Task: estimate the r²SCAN+rVV10 result for rhombohedral CaLaAsSe in R3m, #160.
Answer: average Ca vibrational frequency ωav 168 cm^-1, average La vibrational frequency ωav 112 cm^-1, average As vibrational frequency ωav 147 cm^-1 and average Se vibrational frequency ωav 122 cm^-1